| Crystal | Symmetry | Functional | Remark | net magnetization [μB/atom] |
|---|---|---|---|---|
| Sc$_3$Mo$_4$ | I4/mmm, #139 | PBEsol | - | 0.00 |
| Fe$_2$Zn$_3$ | I4/mmm, #139 | r2SCAN+rVV10 | - | 1.02 |
| CuPt2S4 | Fd-3m | r²SCAN | - | 0.00 |
| Zr$_2$GeAs$_3$ | P$\bar{4}$m2, #115 | r²SCAN | - | 0.00 |
| MnP-type molybdenum monoarsenide | Pnma, #62 | PBEsol | - | 0.00 |
| In$_3$AsS$_6$ | P$\bar{1}$, #2 | r2SCAN+rVV10 | - | 0.00 |
| wurtzite-stannite Cu$_2$MgSiSe$_4$ | - | r2SCANh | - | 0.00 |
| Mo$_3$S$_4$ | R$\bar{3}$, #148 | PBEsol | - | 0.00 |
| SrNi5P2 | R-3m | r²SCAN | the magnetic order is undecided | 0.07 |
| Ca2Ga3Ge | Pmm2 | r²SCAN | - | 0.00 |
| Li$_4$MgGa | P6/mmm, #191 | r²SCAN | - | 0.00 |
| LaCr3(BO3)4 | R32 | r2SCAN+U | the magnetic order is undecided | 0.45 |
| alumotantite (aluminum orthotantalate) | - | r²SCAN | - | 0.00 |
| Ba$_2$HfS$_4$ | I4/mmm, #139 | HSE06+D3 | - | 0.00 |
| GeTeSe | P2$_1$/c, #14 | r2SCAN+D4 | - | 0.00 |
| Ag$_2$SiF$_6$ (silver fluosilicate) | C2/m, #12 | r²SCAN | - | 0.00 |
| Cu5Au4Al | P-1 | r²SCAN | - | 0.00 |
| Hf$_4$CdC$_3$ | P6$_3$/mmc, #194 | r²SCAN | - | 0.00 |
| Bi$_6$MoO$_{12}$ | R$\bar{3}$, #148 | r2SCANh | - | 0.00 |
| Bi$_2$OS$_2$ | P4/nmm, #129 | r2SCAN+rVV10 | - | 0.00 |
| Sc$_2$OsZn | Fm$\bar{3}$m, #225 | r²SCAN | - | 0.00 |
| YGe$_2$ | Cmcm, #63 | r²SCAN | - | 0.00 |
| Cu$_2$HgSiSeS$_3$ | Cm, #8 | r2SCAN+rVV10 | - | 0.00 |
| Ti2SnO5 | Pmmn | HSE06 | - | 0.00 |
| BaCaCd4 | P6/mmm | r²SCAN | - | 0.00 |
| Gd2CuO4 | I4/mmm | r2SCAN+U | - | 0.00 |
| Sr$_2$Hf$_3$O$_8$ | P$\bar{1}$, #2 | HSE06 | - | 0.00 |
| Lu$_3$AlO$_6$ | Cmc2$_1$, #36 | r2SCAN+rVV10 | - | 0.00 |
| AuAs2 | C2/c | r²SCAN | - | 0.00 |
| zinc-blende cobaltous oxide | - | r2SCAN+U+rVV10 | - | 0.00 |
| NiAs-type IrSn | - | r2SCAN+rVV10 | - | 0.00 |
| In5As3Se3 | Pmm2 | r2SCAN+rVV10 | - | 0.00 |